1. interstitial hydrogen near the interface between amorphous Al₂O₃ and the underlying amorphous InGa₃Zn₂O₈, 0.6 Å inside a-InGa₃Zn₂O₈ from interface 1, coordinated by 1 O (q = +1) or 1 Zn (q = -1): TASK (remark: one site in one model; shallow levels aren't counted) stable charge state at the VBM of amorphous InGa₃Zn₂O₈ 1 e, stable charge state at the CBM of amorphous InGa₃Zn₂O₈ -1 e